Simulation summary

r²SCAN+rVV10//rev-vdW-DF2 run on the reaction Al(CH3CH(CH2)CH3)3* + NiCl2* → Al(CH3CH(CH2)CH3)3Cl* + NiCl* on Al-terminated Ni2Al3(10-11) (remark: the same calculation in rev-vdW-DF2 missed its lab check; the barrier may be far too high, as the path may not begin at the reactant's lowest pose; only an estimate, as no saddle converged) finished: reaction barrier referenced to the separately adsorbed reactants = 0.66 eV